Calculated properties

## Pt(PF3)2* → Pt(PF3)* + PF3* on Si-terminated PtSi(011) (b < a < c)
RPBE//rev-vdW-DF2 results
remark: this method puts whole depositions too far uphill
reaction energy (each species adsorbed separately): 0.62 eV

## AlN(0001) with 0.75 ML NH2 and 0.25 ML NH3 on the top-layer Al atoms, band of the N-H stretch of hydrogen-bonded NH2 bonded to Al (3 modes per cell), 1.0 nm² supercell
r2SCAN+rVV10 results
remark: not checked against measurements; the slab has an unscreened polarization field
infrared intensity (per cell, field normal to the surface): 0.1 km/mol

## the gas-phase reaction SiH2Me2 + NH3 → SiHMe2(NH2) + H2
PBE0-D3(BJ) results
reaction enthalpy at 298 K: -38.0 kJ/mol
reaction entropy at 298 K and 1 bar: -21 J/(mol K)

## Si2=N• dangling bond near the Si4O5N2/Si(001) interface, 4.6 Å into the amorphous Si4O5N2 from interface 2, total charge 0, reaction: N-H + H′2 → N-H′ + HH′
HISS results
remark: one path at one site in one model; not checked against measurements
energy of the transition state relative to the neutral passivated site alone and H2 in the gas: 3.48 eV
energy of the final state relative to the neutral passivated site alone and H2 in the gas: 0.10 eV

## clean rutile-SnO2(110) slab, O atom (in ClMoO2; bonded to Mo, and to Sn of the surface) of the adsorbed product of the step MoO2Cl2 → MoO2Cl* + Cl*, surface coverage 0.78 nm⁻²
r2SCAN on r2SCAN+rVV10 geometries results
remark: the product may have lower forms; less sure, as electrons probably drifted into a level that the hole pulls down
Bader charge of O (with the core hole, counting its charge): -0.65 e
adsorbate's gain of Bader electrons with the core hole (which overstates the charge transfer): 0.45

## a 5-atom Au cluster on monolayer WSe2, lowest form found, unreacted with the surface
r2SCAN+rVV10 results
remark: this method missed its lab check
binding energy per atom against isolated adatoms (positive if bound): 1.34 eV
energy to detach one atom as an isolated adatom: 1.40 eV
energy per atom relative to the bulk metal: 1.53 eV
binding energy per atom against free atoms (positive if bound): 2.29 eV
energy to split into adsorbed clusters of 3 and 2 atoms: 1.56 eV

## hydroxylated α-Al2O3(0001) (15.3 bridging OH/nm²), band of the wag of SiH2 bonded to Cl and O (mixed with the scissor of SiH2 bonded to Cl and O; bend of OH bonded to two Al; one mode per cell) at the reacting site after the step O-H* + SiH2Cl2 → O-SiH2Cl* + HCl, 1.4 nm² supercell
rev-vdW-DF2 results
remark: such values missed their lab check in r2SCAN+rVV10; the product may have lower forms
harmonic wavenumber: 886 cm-1

## surface step AlCl3* + ScBr3* → AlBrCl3* + ScBr2* on the Al/Sc-terminated (111) face of Al3Sc
r2SCAN+rVV10//rev-vdW-DF2 results
remark: the same calculation in rev-vdW-DF2 missed its lab check; only an estimate, as no saddle converged; further bonds break past the saddle; the top lies below the separated reactants or products
activation barrier from the separately adsorbed reactants: 0.63 eV

## the gas-phase dissociative ionization e⁻ + AlCl2(OMe) → AlCl2⁺ + OCH3 + 2 e⁻
r2SCAN-D4//ωB97X-D3(BJ) results
remark: not checked against measurements
thermochemical threshold energy at 0 K: 12.49 eV

## a Si dangling bond (backed by three N) with Sb in place of the Si near the interface of SiO2 on Si3N4, 2.0 Å into the amorphous Si3N4 from interface 1
HISS results
remark: one site in one model; not checked against measurements
passivation reaction energy (negative if exothermic) exchanging atoms with rhombohedral Sb and Si (Fermi level at mid-gap of amorphous Si3N4): 1.15 eV

## an isolated pair of neutral Y and Bi atoms, lowest electronic state found, positive if the Bi end is positive
scalar-relativistic r2SCAN results
dipole moment (0.8 Å apart): -4.14 D
dipole moment (0.9 Å apart): -4.13 D
dipole moment (1 Å apart): -4.44 D
dipole moment (1.1 Å apart): -4.79 D
dipole moment (1.2 Å apart): -4.96 D
dipole moment (1.3 Å apart): -4.86 D

## aqueous-phase Si–O bond scission by HF + H3O⁺ in the SiO2 model cluster Si(OSiH3)2(OH)-OSiH3, extra explicit H2O: 3, etchant: 1 mol/L, preassociated, mechanism: associative
ωB97M-V/C-PCM//B3LYP-D4 results
remark: this method missed its lab check
Gibbs energy of the reactant complex relative to the separated reactants (25 °C): 31.1 kJ/mol
Gibbs energy of the first transition state relative to the separated reactants (Si-F forms and H transfer, 25 °C): 80.4 kJ/mol
Gibbs energy of the first intermediate relative to the separated reactants (adduct, 25 °C): 58.7 kJ/mol
Gibbs energy of the second transition state relative to the separated reactants (H transfer, 25 °C): 61.9 kJ/mol
Gibbs energy of the second intermediate relative to the separated reactants (adduct, 25 °C): 41.6 kJ/mol
Gibbs energy of the product complex relative to the separated reactants (25 °C): 24.8 kJ/mol

## dissociation of BHN(C(CH3)(NCH3))(CH3)* into BN(C(CH3)(NCH3))(CH3)* and H* on Rh(111)
RPBE//rev-vdW-DF2 results
remark: not checked against measurements
reaction energy (each species adsorbed separately): -0.97 eV

## TiN(100) (clean surface), C atom (bonded to 3 H and O; one of 4 alike) of intact adsorbed Hf(OMe)4, surface coverage 0.86 nm⁻²
PBEsol ΔSCF on r2SCAN+rVV10 geometries results
remark: not checked against measurements
core-level C 1s binding-energy shift (relative to C bonded to 3 H and O in gaseous Hf(OMe)4, after adding the adsorbate-free surface's work function): -1.92 eV

## amorphous oxide with a metal composition of In:Ga:Zn = 1:3:6, In atom (neighbours O at 2.03, 2.05, 2.09 and 2.17 Å; nearest metal Zn at 3.01 Å; 3.83 Å from the defect) at an O vacancy (charge +1; the missing O was bonded to 1 In, 1 Ga and 1 Zn; nearest metals In at 2.1 Å, Ga at 2.2 Å, Zn at 2.4 Å, Zn at 3.2 Å and Ga at 3.2 Å)
LAK on r2SCAN geometries results
remark: a learned potential made the glass; it may ionize in a larger cell; this form is never the stable one in HSE06
net s spin on the atom (in its PAW sphere): 0.006 electrons
net p spin on the atom (in its PAW sphere): 0.002 electrons
net d spin on the atom (in its PAW sphere): 0.000 electrons

## pair of neutral Y and Tl atoms in vacuum, lowest state found, referenced to the free atoms
scalar-relativistic PBE0 results
remark: not checked against measurements; lacks spin-orbit coupling, which matters here
interaction energy (1.1 Å apart): 179.7 eV
interaction energy (1.2 Å apart): 119.5 eV
interaction energy (1.3 Å apart): 80.83 eV
interaction energy (1.4 Å apart): 55.36 eV
interaction energy (1.5 Å apart): 38.19 eV
interaction energy (1.6 Å apart): 26.38 eV